DFT results

| Compound | Space group | System | Theory | Result |
|---|---|---|---|---|
| Co4N | Pm-3m | +1% uniaxial strain along [001] | SCAN | total magnetic moment per atom 1.32 μB per atom |
| Sn4S6SeTe | R3m | +1.8% shear strain between [11-20] and [0001] | DFT-PBEsol | energy difference ΔE with respect to the unstrained lattice 0.609 meV/atom; shearing stress (τ) 0.441 GPa |